Calculated properties

DFT (r2SCAN) run on a-InGaZnO4 model prepared by cooling at 3 K/ps, O atom (bonded to 1 Ga and 3 Zn; 3.02 Å from the defect) at interstitial H (charge -1; as H on metal; nearest metals Zn at 1.6 Å, Zn at 1.9 Å, In at 2.5 Å, Zn at 2.7 Å and In at 2.8 Å) (remark: such values missed their lab check; a learned potential made the glass; usually not the lowest form at this charge; includes a lasting rearrangement of the glass) finished: ¹⁷O quadrupole coupling C_Q (eQV_zz/h) = -3.07 MHz, electric field gradient asymmetry parameter = 0.60